Calculated properties

According to DFT (r2SCAN), Ge₅Ru₃Tm₂ (Ibam) has an interband ε2 (0.5 eV) of 23, an interband ε2 (0.75 eV) of 30, an interband ε2 (1 eV) of 25, an interband ε2 (1.25 eV) of 17, an interband ε2 (1.5 eV) of 19 and an interband ε2 (2 eV) of 15.

At the DFT (r2SCAN) level, B₂Cs₂O₇U (C2/c) shows an electrons per atom (filled shells, Cs 5p) of 5.9, a band centre from the valence band top (filled shells, Cs 5p) of -6.37 eV, an electrons per atom (filled shells, U 6d) of 1.7, a band centre from the valence band top (filled shells, U 6d) of -3.37 eV, an electrons per atom (filled shells, U 5f) of 2.5 and a band centre from the valence band top (filled shells, U 5f) of -1.68 eV.

At the r2SCAN+SOC level, alpha-Ge₃N₄ shows a valence spin splitting of 0.00 meV and a conduction spin splitting of 0.00 meV.

At the r2SCAN shifted to the HSE06 gap level, BaMgSi (Pnma) shows a calculated onset above band gap of 0.05 eV, an onset of direct absorption at 10 per μm of 1.19 eV, a direct absorption at 589 nm of 48 per μm and an efficiency of an ideal solar cell 0.5 μm thick by direct absorption of 7.5 %.

At the r2SCAN+rVV10 level, GeSeTe₂Y₄ (P2/m) shows a plasma frequency of 3.53 eV, a rms Fermi velocity of 5.94 ×10⁵ m/s, a resistivity times mean free path of 24.6 ×10⁻¹⁶ Ω m², a lowest plasma frequency of 2.86 eV, a highest plasma frequency of 3.95 eV and a resistivity times mean free path along best axis of 20.3 ×10⁻¹⁶ Ω m².

According to r2SCAN+U+rVV10, TlMnGe2Br8 (P-1) has an electron mass (at 3° from a) of 2.5 m_e, an electron mass (at 15° from [011]) of 10 m_e and an electron mass (at 15° from [01−1]) of 21 m_e.

According to r2SCAN+rVV10, Cs2RhCl4F2 (C2/m) has an energy above hull of 32 meV/atom, a cohesive energy of 3.45 eV/atom and a density of 3.79 g/cm³.

At the r2SCAN+rVV10 level, Br₄SnYb (P2/m) shows an electron mass (along b) of 0.44 m_e, an electron mass (along c) of 0.85 m_e and an electron mass (normal to the bc plane) of 9.0 m_e.